| Compound | Case | Theory | Remark | Result |
|---|---|---|---|---|
| Si(100)-(2×1) surface made up of H–Si–Si–NH2 dimers with all NH2 groups on one side of the row | band of the antisymmetric N-H stretch of NH2 bonded to Hf and Si (one mode per cell) at the reacting site after the step N-H* + HfCl4 → N-HfCl3* + HCl, lateral cell size 1.2 nm² | r²SCAN+rVV10 | the product may have lower forms | harmonic vibrational wavenumber ν̃ 3484 1/cm; ν_anh (Morse estimate) 3325 1/cm; harmonic vibrational frequency upon H-to-D isotopic substitution 2565 1/cm |
| H-covered 4H-SiC(0001) | reaction H(g) + H* → H2(g) (abstraction by a radical) at a surface Si atom, 0.98 nm² cell | rev-vdW-DF2//r²SCAN+rVV10 | r2SCAN+rVV10 missed its lab check on barriers; no saddle was found | max(E_j − E_i) over all states i and later states j of the reaction path, including the desorbed state 0.04 eV |